organosilicate glass (SiCOH) with two methyl groups to three Si (modelled as Si27C18O45H54), one HCl molecule, at one cell's bottleneck, centred 1.39 Å from the nearest atom of the undisturbed glass, closest contact H to O 1.99 Å
functional: transition-state theory on r²SCAN+rVV10
remark: not checked against measurements; the glass is a bond-switching model; may hold only below about 10^5 Pa; uncertain by an order of magnitude or more; a real film may be far more permeable
log10 of the permeability in mol/(m s Pa) (that cell's, dilute gas, 25 °C): -23.5

hybrid organosilica glass (SiCOH) with CH2 substituted for one in four bridging oxygens (simulation cell Si32C16O48H32), one HF molecule, at one cell's bottleneck, in a ring of 7 Si and 7 O atoms, centred 2.42 Å from the nearest atom of the undisturbed glass, closest contact H to O 1.59 Å
functional: transition-state theory on r²SCAN+rVV10
remark: not checked against measurements; the glass is a bond-switching model; may hold only below about 10^2 Pa; uncertain by an order of magnitude or more; a real film may be far more permeable
log10 of the permeability in mol/(m s Pa) (that cell's, dilute gas, 25 °C): -12.4

densified a-SiO2, one Xe atom, at one cell's bottleneck, in a ring of 8 Si and 8 O atoms, centred 1.76 Å from the nearest atom of the undisturbed glass, closest contact Xe to O 2.69 Å
functional: transition-state theory on r²SCAN+rVV10
remark: not checked against measurements; the glass is a bond-switching model; uncertain by an order of magnitude or more; a real film may be far more permeable
log10 of the permeability in mol/(m s Pa) (that cell's, dilute gas, 25 °C): -68.2
log10 of the permeability in mol/(m s Pa) (that cell's, dilute gas, 200 °C): -48.4
log10 of the permeability in mol/(m s Pa) (that cell's, dilute gas, 400 °C): -38.4
log10 of the permeability in mol/(m s Pa) (that cell's, dilute gas, 900 °C): -28.2

organosilicate glass (SiCOH) with one methyl group to three Si (modelled as Si30C10O55H30), one HF molecule, at one cell's bottleneck, in a ring of 10 Si and 10 O atoms, centred 2.62 Å from the nearest atom of the undisturbed glass, closest contact H to H 2.14 Å
functional: transition-state theory on r²SCAN+rVV10
remark: not checked against measurements; the glass is a bond-switching model; uncertain by an order of magnitude or more; a real film may be far more permeable
log10 of the permeability in mol/(m s Pa) (that cell's, dilute gas, 200 °C): -11.1
log10 of the permeability in mol/(m s Pa) (that cell's, dilute gas, 400 °C): -11.6